First-principles data

With r²SCAN+rVV10, we obtain for Cs2LiHgBr5 in No. 36 a NN Li–Br separation of 2.44 Å, a NN Hg–Br separation of 2.62 Å and a NN Cs–Br separation of 3.50 Å.
Calculations on KMnAs in No. 129 with r²SCAN+rVV10 yield a potassium electric field gradient (V_zz) of 0.015 ×10²¹ V/m², an asymmetry parameter η of the K EFG tensor of 0.00, a K NQCC (absolute value) of 0.022 MHz, a highest-frequency K NQR line of 0.011 MHz, a manganese electric field gradient (V_zz) of 2.19 ×10²¹ V/m² and an asymmetry parameter η of the Mn EFG tensor of 0.00.
Calculations on Hf2N in P42/mnm with r2SCAN yield a mean Bader atomic volume of hafnium of 17.2 Å³ and a mean Bader atomic volume of nitrogen of 11.7 Å³.
Calculations on Sc8Co2In in Imm2 with r2SCAN yield a bulk modulus K of 69 GPa.